Na2AgTlBr3Cl3 [P1] was studied in r2SCAN+SOC, where its excess enthalpy over a mechanical mixture of R3 Na2AgTlCl6 and R3 Na2AgTlBr6 equals 5.016 meV per atom.